Computed values

Within RPBE, the (210) surface of YPdSb (Pnma) is found to have an adsorption energy of H by RPBE of 0.02 eV. a cubic Pt12 Y1 Zn3(111) slab (Im-3m) was studied in RPBE, where its adsorption energy of H by RPBE equals -0.54 eV, its adsorption energy of OH by RPBE equals -0.30 eV and its adsorption energy of H less that of OH by RPBE equals -0.24 eV.